Calculated properties

GGA-PBEsol gives CdMg3O4 (space group R-3m) (on the lattice of Mg3ZnO4) a theoretical E_g of 2.75 eV.

rMS-RPBEl predicts that Ag2Rh3Sb (space group P-3m1) (-2.4% biaxial strain in the (0001) plane) has a N(E) within ~0.2 eV of E_F of 0.832 states/eV per atom.

r2SCAN meta-GGA gives SnCdSe2 (space group P4/mmm) a formation energy from the elements of -0.52 eV atom⁻¹.

DFT-LDA gives VNi2AgS4 (space group P-42m) (+2.4% uniaxial strain along [110]) a magnetization M of 0.20 μ_B/atom.